Calculations on CsRbCu2S4 (Amm2, orthorhombic) (periodic 1/1 multilayer) with DFT (PBEsol) yield a computed energy gap of 0.79 eV. Calculations on NaLiZn3Te4 (P-43m, cubic) (periodic 1/1 multilayer) with DFT-LDA yield a computed energy gap of 1.04 eV.